Ta4Mo3 in R3m by DFT (r2SCAN) -> theoretical density 14.20 g cm⁻³, average nearest-neighbor distance 2.742 Å, a 4.578 Å, lattice constant c 19.55 Å, minimum Mo–neighbor distance d_min 2.702 Å
Al2 As1 In4 P3 Sb2 in R3, rhombohedral, biaxially strained by -1.5% in the (10-10) plane by DFT (PBEsol) -> average volume per atom 26.3 A^3/atom
Mn1 Pd1 Pt3 in Imm2, orthorhombic by hybrid DFT (HSE06) (remark: not the ground state) -> calculated E_g 0.00 eV
YbFCl in P4/nmm, at 12 GPa by DFT (r2SCAN) -> direction-averaged hole mass m_h (harmonic mean) 1.016 m_e, median photon energy hν for optical transitions 11.69 eV
CH4N2Se in Pnma, orthorhombic, at the lattice parameters of CH4N2S by HSE06+D3 -> calculated E_g 4.05 eV
TlBiSTe in R3m by WC -> average volume per atom 29.7 A^3/atom
S3 Sc2 Y1 in P-3m1, trigonal by DFT (r2SCAN) -> average volume per atom 18.9 A^3/atom
Cu1 In2 Pd1 in P-6m2, hexagonal by DFT (LDA) (remark: doubtful: it includes the strain energy of another functional's geometry) -> formation energy from the elements -0.09 eV per atom
Au1 Ba1 Mg1 in P-62m, hexagonal by SevenNet-0 (machine-learned potential) (remark: doubtful: it relaxed to a cell whose proportions differ from the given one's by over 8%) -> lowest q = 0 optical phonon frequency ν_opt (minus sign if imaginary) 29.75 cm⁻¹
C1 N2 Nb1 W2 in Amm2, orthorhombic, -2% [100] uniaxial strain by MACE-MPA-0 (machine-learned potential) -> elastic strain energy 7.637 meV atom⁻¹, uniaxial tensile stress (negative in compression) -11.73 GPa
Ge1 O8 Ti2 Zr1 in Cm, monoclinic by DFT (r2SCAN) -> a 10.64 Å, length of lattice vector b 3.808 Å, lattice constant c 7.576 Å, theoretical density 4.488 g cm⁻³, average nearest-neighbor distance 1.916 Å, lattice angle β of the conventional cell 110.9 °
Li3PrBi2 in P-3m1 by DFT (LDA) -> electronic density of states near the Fermi level (within about 0.2 eV) 2.785 states/eV per atom, near-E_F spin polarization 95.00 %, largest atomic spin magnetic moment 2.480 μB
Cl6 Si1 Sr1 in Fm-3m, cubic by hybrid DFT (HSE06) -> conduction-band effective mass 0.47 m_e
Fe1 Ga1 Mn1 W1 in P-42m, tetragonal by AM05 -> electronic density of states near the Fermi level (within about 0.4 eV) 0.555 states/eV per atom, energy relative to the F-43m ordering 32.97 meV atom⁻¹
Mn4Co8ZnIn3 in Pm-3m, -0.5% biaxial strain in the (110) plane by DFT (r2SCAN) (remark: doubtful) -> elastic strain energy 0.468 meV atom⁻¹, average in-plane stress (tensile positive) -1.367 GPa
NbVI6 in P-31m, -1.5% uniaxial strain along [11-20] by r2SCAN+D3(BJ) -> average volume per atom 35.7 A^3/atom
Bi5 S4 Sb1 Te5 in P3m1, trigonal, biaxially strained by +1% in the (0001) plane by HSE06+D3 -> calculated minimum direct energy gap 0.603 eV, elastic strain energy 1.478 meV atom⁻¹, average in-plane stress (tensile positive) 0.837 GPa
MgCu2SiS4 in Pmn21, +1% biaxial strain in the (001) plane by DFT (PBEsol) -> direction-averaged hole mass m_h (harmonic mean) 0.751 m_e, elastic strain energy 1.516 meV atom⁻¹, average in-plane stress (tensile positive) 1.415 GPa
Cs2PtF6 (cesium hexafluoroplatinate(IV)) in Fm-3m, cubic by vdW-DF -> average volume per atom 20.5 A^3/atom
Al2 Co1 Cu6 Ru3 in Cm, monoclinic, +1.5% [010] uniaxial strain by hybrid DFT (HSE06) -> calculated E_g 0.00 eV
U2Nb in P6/mmm by DFT (r2SCAN) -> electronic density of states near the Fermi level (within about 0.2 eV) 1.411 states/eV per atom, Fermi velocity averaged over the Fermi surface 2.408 10⁵ m/s
ordered Hf0.75Ti0.25S2, two-dimensional structure, in-plane ε_xx = ε_yy = +1.5% by hybrid DFT (HSE06) -> ionisation energy 7.00 eV
Ni1 Ti2 W3 in C2, monoclinic, at 4 GPa by AM05 -> electronic density of states near the Fermi level (within about 0.2 eV) 0.932 states/eV per atom
B2 Ga2 Ru3 in Cmmm, orthorhombic by DFT (PBEsol) -> Debye characteristic temperature from elastic data 377.0 K
C24H15F6O8NS8 in P-1, triclinic by rVV10 -> formation energy from the elements -0.31 eV per atom
α-oxygen, -1% [010] uniaxial strain by HSE06+D3 (remark: doubtful: a reported test of magnetic order or of stability may not show what is said of it) -> total magnetic moment per atom 1.00 μB/atom
Mg2 Pb1 Se2 Te1 in Cmc21, orthorhombic, at the lattice parameters of Mg2CdSe2Te by LAK -> direction-averaged hole mass m_h (harmonic mean) 0.839 m_e
N2 Pb1 Si1 Sn4 in P2/m, monoclinic by rev-vdW-DF2 (remark: doubtful: it includes the strain energy of another functional's geometry) -> formation energy from the elements 0.34 eV per atom
Pb2 S3 in C2/c, monoclinic by DFT (PBEsol) (remark: doubtful) -> conduction-band effective mass 0.23 m_e
CsTcF6 in R-3m by PET-MAD-S 1.6 (machine-learned potential) -> modulus of rigidity (Hill average) 4.60 GPa, Hill-averaged Young's modulus 12.46 GPa, second-order elastic constant C11 23.39 GPa, second-order elastic constant C12 10.30 GPa, second-order elastic constant C13 9.91 GPa, second-order elastic constant C33 22.13 GPa
CaSrPBr in R3m by DFT (PBEsol) -> conduction-band effective mass 0.44 m_e
Au2CuPbSe4 in I-42m by rMS-RPBEl -> electronic density of states near the Fermi level (within about 0.2 eV) 0.571 states/eV per atom